crystal & space group & method & formation energy from the elements [eV per atom] & measured \\
\hline
Sr$_{12}$Co$_{6}$GeSi$_{11}$O$_{42}$ & P1 & r2SCAN+U & -3.0 & - \\
rhombohedral Al$_{4}$C$_{3}$ & R$\bar{3}$m & revTPSS & -0.2 & formation enthalpy -207.28 kJ/mol (298 K) \\
ordered Bi$_{2}$Se$_{0.5}$S$_{2.5}$ & C2/m & r2SCAN+rVV10 & -0.3 & - \\
BaCa2(CO3)2F2 & Cmcm & r2SCAN & -2.9 & - \\